Simulation summary

sapphire (Al$_2$O$_3$), complex of a nitrogen-for-oxygen substitution and a carbon-for-oxygen substitution, charge +1, C1 symmetry, atom: the defect's N, with 1 C and 3 Al as neighbours | r2SCAN (remark: the ground state's spin is unsure) | Einstein wavenumber ν̃_E in the stiffest direction with the remaining atoms held fixed: 851 1/cm | Einstein wavenumber along the intermediate principal axis (all other atoms fixed): 641 1/cm | Einstein wavenumber along the softest principal axis (all other atoms fixed): 566 1/cm
AsGa, complex of a silicon-for-gallium substitution and a copper-for-gallium substitution, charge -1, Cs symmetry, atom: the defect's Si, with 4 As as neighbours | r2SCAN | Einstein wavenumber ν̃_E in the stiffest direction with the remaining atoms held fixed: 351 1/cm | Einstein wavenumber along the intermediate principal axis (all other atoms fixed): 333 1/cm | Einstein wavenumber along the softest principal axis (all other atoms fixed): 331 1/cm